First-principles data

Task: estimate the HISS result for Ti_{Sc} (8-fold site) in Sc4AgZnGa2 (R-3m) (site fraction 1/16).
Answer: density of states N(E) averaged over approximately E_F ± 0.4 eV 0.409 states/eV per atom, spin polarization ratio near the Fermi energy -3.87 % and highest spin moment of any atom 1.552 μB

Q: What does HSE12s+SOC give for Pt substituting for Ta in 1T-TaS2 (P-3m1) (1 in 9)?
A: The density of states N(E) averaged over approximately E_F ± 0.4 eV is 0.364 states/eV per atom.

Q: What does AM05 give for Ir2Ga (P2/m)?
A: The density of states N(E) averaged over approximately E_F ± 0.4 eV is 0.588 states/eV per atom.

Q: What does DFT-r2SCAN give for Pt_{Cu} (next to 2 Cu and 4 Zn) in Ba2Cu4Zn5 (C2/m) (with 12.5% platinum)?
A: The density of states N(E) averaged over approximately E_F ± 0.4 eV is 0.435 states/eV per atom.

Q: What does DFT-HSE06 give for RhPt2Cu5 (I4/mmm)?
A: The density of states N(E) averaged over approximately E_F ± 0.4 eV is 0.548 states/eV per atom.

Q: What does DFT-PBEsol give for Pd4Ag2Cu3 (C2/m)?
A: The density of states N(E) averaged over approximately E_F ± 0.4 eV is 0.570 states/eV per atom.

Q: What does vdW-DF-cx give for Pd3AuSn2Sb6 (R-3)?
A: The density of states N(E) averaged over approximately E_F ± 0.4 eV is 0.445 states/eV per atom.

Q: What does HSE12s give for neutral C_{S} in Hf4C3S (R-3m) (32-atom supercell)?
A: The density of states N(E) averaged over approximately E_F ± 0.4 eV is 0.186 states/eV per atom.

Task: estimate the DFT-PBEsol result for a neutral Co vacancy in TiCo2Ni (P4/mmm) (32-atom cell).
Answer: density of states N(E) averaged over approximately E_F ± 0.4 eV 1.004 states/eV per atom, spin polarization ratio near the Fermi energy -44.30 %, cell spin magnetic moment 12.04 μB and highest spin moment of any atom 1.030 μB

Task: estimate the DFT (LDA) result for Mg4CuSe5 (Immm).
Answer: density of states N(E) averaged over approximately E_F ± 0.4 eV 0.342 states/eV per atom

Task: estimate the HSE12s result for neutral V_{In} (next to 1 As and 3 N) in In3Ga3N4As2 (Cm) (36-atom supercell).
Answer: density of states N(E) averaged over approximately E_F ± 0.4 eV 0.061 states/eV per atom

Task: estimate the vdW-DF3-opt1 result for WRh3 (P63/mmc).
Answer: density of states N(E) averaged over approximately E_F ± 0.4 eV 0.719 states/eV per atom

Task: estimate the DFT-HSE06 result for neutral Cu_{Sb} in Cu3SbTe4 (I-42m) (40-atom supercell).
Answer: density of states N(E) averaged over approximately E_F ± 0.4 eV 0.310 states/eV per atom

Q: What does DFT-PBEsol give for Lu_{Sn} in L12 Ni3Sn (Pm-3m) (site fraction 1/8)?
A: The density of states N(E) averaged over approximately E_F ± 0.4 eV is 0.886 states/eV per atom.

Q: What does AM05 give for Zr_{Pt} in Pt2Al3 (P-3m1) (site fraction 1/18)?
A: The density of states N(E) averaged over approximately E_F ± 0.4 eV is 0.266 states/eV per atom.

Task: estimate the optB88-vdW result for HfNi2Si2 (I4/mmm).
Answer: density of states N(E) averaged over approximately E_F ± 0.4 eV 0.552 states/eV per atom